PBEsol gives BaPt2Al2 (space group I4/mmm) an energy of formation of -0.9 eV per atom. r2SCAN gives Mn replacing Mo (site 2 of 2) in Mo2AlC (space group R3m, no. 160) (on 1 of 14 sublattice sites) a lattice constant a of 2.998 Å, a lattice constant c of 20.27 Å, a mean distance from the doped site to its 3 nearest neighbours of 2.069 Å and a change in volume per atom of -0.600 %. WC predicts that IrPt8(100) surface (space group I4/mmm, no. 139) (8.3-Å-thick slab) (remark: doubtful: it includes the strain energy of another functional's geometry) has a surface energy of 2.3 J/m². HSE06 predicts that BeZn3Te4 (space group P-43m, no. 215) has a volume of 27 Å³ per atom. SCAN+rVV10 predicts that the (0001) surface of Ti3Nb2Al2 (space group R-3m) (13.3 Å film) has a surface energy of 2.8 J/m². PBEsol predicts that Hf2Zr2NbN5 (space group I4mm, no. 107) has a lowest optical phonon at the zone centre (negative if imaginary) of 87.73 cm⁻¹. PET-OMat-S (machine-learned potential) gives neutral antisite Ti on the Nb sublattice in Ti4NbN4 (space group I4/m, no. 87) (pure-element reservoirs, 36-atom supercell) a defect formation energy of -0.9 eV. LDA gives a 2D slab of Sn2S3Se (space group P-1, no. 2) (thickness 1 layer) a calculated band gap of 1.2 eV.